First-principles data

r2SCAN+rVV10 run on Fr2BePo2 in Ibam finished: mean Bader charge on francium atoms = 0.73 e, mean Bader charge on beryllium atoms = 1.43 e, mean Bader charge on polonium atoms = -1.45 e
r2SCAN run on Hf2FeGe2 in C2/m finished: net magnetization = 0.0 Bohr magnetons per atom